Compound & Space group & Theory & Remark & Result \\
\hline
PtLa$_3$NTe & P2$_1$/m & r2SCAN+rVV10 & - & volume per atom 30.5 A^3/atom \\
Al$_3$ZnCr$_8$ & P4/mmm & r2SCAN meta-GGA & metallic, and in good metals electrons carry most of the heat & B/G 1.01; longitudinal sound velocity v$_L$ 6.68 km s⁻¹; shear-wave speed c$_s$ 4.37 km s⁻¹; average sound velocity 4.79 km s⁻¹; Debye temperature 599 K; κ$_{ph}$,min 1.5 W/m·K \\
MoZnCa$_2$O$_6$ & P2$_1$/c & r2SCAN meta-GGA & - & size of the Zn NMR quadrupolar coupling C$_Q$ 3.88 MHz; highest nuclear quadrupole resonance frequency of zinc 1.15 MHz; EFG tensor eigenvalue V$_{zz}$ for Mo -1.14 ×10²¹ V/m²; Mo quadrupolar asymmetry parameter η$_Q$ 0.09; size of the Mo NMR quadrupolar coupling C$_Q$ 0.608 MHz; highest nuclear quadrupole resonance frequency of molybdenum 0.182 MHz \\
CsUTe6 & Pnma & r2SCAN+rVV10 & - & energy above the convex hull 0.0 meV per atom; cohesive energy 3.44 eV atom⁻¹; ρ$_{calc}$ 6.39 g cm⁻³; formation energy with SOC -0.712 eV atom⁻¹ \\
K2PtCl6 & I4/m & HSE06 hybrid DFT & - & calculated direct band gap 3.08 eV; calculated band gap with SOC 2.98 eV; calculated spin-orbit-corrected direct band-gap energy 2.98 eV \\
Na$_3$FeSiO$_7$C & P2$_1$/m & r2SCAN+U & - & avg. Bader vol. (Na) 8.4 Å3; avg. Bader vol. (Fe) 8.2 Å3; avg. Bader vol. (Si) 2.8 Å3; avg. Bader vol. (C) 3.4 Å3; avg. Bader vol. (O) 15.8 Å3 \\
Ga$_2$CuSe$_3$S & P1 & r2SCAN meta-GGA & - & formation energy -0.56 eV atom⁻¹ \\
Sn$_5$La$_4$Si$_2$ & P2/m & r2SCAN meta-GGA & - & intensity reflection coefficient at 450 nm 52 %; intensity reflection coefficient at 550 nm 52 %; intensity reflection coefficient at 633 nm 54 %; intensity reflection coefficient at 650 nm 55 % \\
monoclinic Ca1 Np1 Rb2 Te4 & P2/m & r2SCAN+rVV10 & - & mean atoms-in-molecules (AIM) charge on Rb 0.78 e; mean atoms-in-molecules (AIM) charge on Ca 1.47 e; mean atoms-in-molecules (AIM) charge on Np 1.75 e; mean atoms-in-molecules (AIM) charge on Te -1.19 e \\
FeBaN$_3$ & Pmc2$_1$ & r2SCAN shifted to the HSE06 gap & - & static refractive index n(0) 3.40; electronic dielectric constant 11.5; n(589 nm) 2.93; Δn (long-wavelength limit) 1.010; Δn at 589 nm 3.310; direct optical absorption onset E$_{onset}$ at 1 μm⁻¹ 1.17 eV \\
CuLaSe$_2$ & P3m1 & r2SCAN meta-GGA & - & r²SCAN bandgap excluding SOC 1.57 eV \\
ZnPdRhSc & F$\bar{4}$3m & r2SCAN meta-GGA & - & plasma frequency 3.90 eV; root-mean-square Fermi velocity 4.22 ×10⁵ m/s; resistivity–mean free path product (ρλ) 15.9 ×10⁻¹⁶ Ω m² \\